DFT results

* monoclinic LiAuI4 [P21/c]: optB86b-vdW density 5.88 g/cm^3, formation energy with respect to competing phases 11 meV/atom
* Tl2Ca2O5 [Cmcm]: DFT-r2SCAN density 7.50 g/cm^3, formation energy with respect to competing phases 18 meV/atom, atomization energy per atom 4.37 eV per atom
* CrNiP8 [P-31c]: DFT-PBE density 4.21 g/cm^3, formation energy with respect to competing phases 42 meV/atom, atomization energy per atom 3.92 eV per atom, density of states at the Fermi energy 0.35 per eV per atom
* orthorhombic WOsB4 [Pmma]: DFT-r2SCAN density 12.56 g/cm^3, atomization energy per atom 7.17 eV per atom, density of states at the Fermi energy 0.18 per eV per atom
* hexagonal TcBe3 [P63/mmc]: DFT-PBE density 5.40 g/cm^3, atomization energy per atom 4.71 eV per atom, density of states at the Fermi energy 0.58 per eV per atom
* trigonal BiTe [P-3m1]: DFT-PBE density 7.70 g/cm^3, formation energy with respect to competing phases 4 meV/atom, atomization energy per atom 2.67 eV per atom, density of states at the Fermi energy 0.04 per eV per atom [measured: density 8.16 g/cm³ (tsumoite, natural mineral, directly measured)]
* orthorhombic NiFeO2F [Pnma]: r²SCAN+rVV10 density 5.29 g/cm^3, formation energy with respect to competing phases 128 meV/atom, atomization energy per atom 4.97 eV per atom
* tetragonal Ni4AlAs2 [P42/mnm]: DFT-r2SCAN density 7.36 g/cm^3, atomization energy per atom 4.09 eV per atom, density of states at the Fermi energy 0.48 per eV per atom